Simulation summary

## CdLaNaCl6 in P-31c
HSE results
calculated least direct gap: 5.72 eV
calculated band gap with spin-orbit coupling: 5.69 eV